DFT results

P42/mnm GeO2(110) on P63/mmc AgAlO2(10-10) was studied in r2SCAN+rVV10 with HSE06 band edges, where its valence band offset (film relative to the substrate) equals -2.87 eV and its conduction band offset (film relative to the substrate) equals -2.00 eV.